Calculated properties

Sn3CaBa3 in Cmcm was studied in r²SCAN, where its average volume per atom equals 39 Å³/atom. PtCaP2 in P2/m was studied in r²SCAN, where its mean atoms-in-molecules (AIM) charge on Ca equals 1.46 e, its mean atoms-in-molecules (AIM) charge on Pt equals -0.57 e and its mean atoms-in-molecules (AIM) charge on P equals -0.44 e. Within HSE06, C15H16N2O in Cc is found to have a calculated minimum vertical gap between the valence and conduction bands of 4.03 eV and a calculated E_gap with SO coupling of 4.03 eV. Within HSE06, C14H6CrO6S in P-1 is found to have a calculated electronic band gap of 2.2 eV.